{"formula": "CdCl2", "sg": "Pnnm, no. 58", "xc": "DFT (PBEsol)", "remark": "without LO-TO splitting", "maximum zone-center phonon frequency (no LO-TO splitting) [cm⁻¹]": 274}